First-principles data

1. MgPd5Ga2 [I4/mmm]: r²SCAN DOS within ~0.2 eV of E_F 0.326 states/eV per atom, G_VRH 50.33 GPa, Young's modulus E in the Hill approximation 135.6 GPa, c11 205.1 GPa, c12 107.4 GPa, c13 131.2 GPa
2. HgTa₈ [No. 139], uniaxial ε_[110] = +2.4%, ε_⊥ = 0: r²SCAN DOS within ~0.2 eV of E_F 0.790 states/eV per atom, elastic strain energy 9.484 meV atom⁻¹, uniaxial normal stress (compression negative) 6.709 GPa
3. VGe₂ (vanadium digermanide) [No. 180], biaxially strained by +2% in the (0001) plane: MGGAC (remark: doubtful: the average over energy may be far from the value at the Fermi level itself, and can even change the other way) DOS within ~0.2 eV of E_F 0.538 states/eV per atom
4. Zn3Al4Ga [R-3m], +3.6% shear strain between [1-100] and [11-20]: HSE06 DOS within ~0.2 eV of E_F 0.273 states/eV per atom
5. Ir₂Ge₃ [No. 15]: PBEsol DOS within ~0.2 eV of E_F 0.244 states/eV per atom
6. FePt (iron platinum) [No. 38]: PBEsol DOS within ~0.2 eV of E_F 0.916 states/eV per atom, DOS spin polarization near E_F -55.87 %, largest atomic spin magnetic moment 2.859 Bohr magnetons [measured: FePt (CuAuI type, P4/mmm): ordered moment 2.8 μB (for Fe, 300 K, atomically ordered)]
7. Mo4IrRhCu2 [P4/mmm], -4.5% biaxial strain in the (001) plane: r²SCAN+SOC DOS within ~0.2 eV of E_F 0.826 states/eV per atom
8. Sn₅AuCo₄ [No. 123], with the lattice vectors of Co₄AuGa₅: WC DOS within ~0.2 eV of E_F 0.627 states/eV per atom, largest atomic spin magnetic moment 0.000 Bohr magnetons
9. FeSi (iron monosilicide) [No. 221]: vdW-DF3-opt2 (remark: doubtful: the k-mesh, or the interpolation on it, may be too coarse) DOS within ~0.2 eV of E_F 0.369 states/eV per atom, Fermi velocity averaged over the Fermi surface 1.722 10⁵ m/s
10. Co₃Fe [No. 194]: HISS DOS within ~0.2 eV of E_F 0.190 states/eV per atom, DOS spin polarization near E_F 22.93 %, largest atomic spin magnetic moment 3.288 Bohr magnetons
11. FeIr4In3 [P4/mmm], -1.2% biaxial strain in the (001) plane: LDA DOS within ~0.2 eV of E_F 0.595 states/eV per atom, DOS spin polarization near E_F -15.42 %, largest atomic spin magnetic moment 3.019 Bohr magnetons, M_orb for the most magnetic atomic species 0.142 Bohr magnetons, elastic strain energy 3.120 meV atom⁻¹, mean biaxial stress (tension positive) -2.497 GPa
12. In₂Te [No. 63], at a pressure of 2 GPa: r²SCAN DOS within ~0.2 eV of E_F 0.339 states/eV per atom